DFT results

HSE06 predicts that a P vacancy with added F near the interface of Al2O3 on In-terminated InP(001) (2.0 Å into the InP from interface 1, the upper cation-terminated (001) face of InP against Al2O3) (remark: one site in one model; this method missed its lab check) has an isotropic In-115 hyperfine coupling constant of the atom with the largest spin density, charge state -1 of 3666.4 MHz. HSE06 gives a near-interface As vacancy complexed with 2 H atoms at Al₂O₃/cation-terminated In₀.₅Ga₀.₅As(001) (2.0 Å into the In0.5Ga0.5As from interface 1, the upper cation-terminated (001) face of In0.5Ga0.5As against Al2O3) (remark: one site in one model; the passivant doesn't stay bonded at the defect; its depth differs with its charge; this method missed its lab check) an isotropic In-115 hyperfine coupling constant of the atom with the largest spin density, charge state +2 of 2541.4 MHz.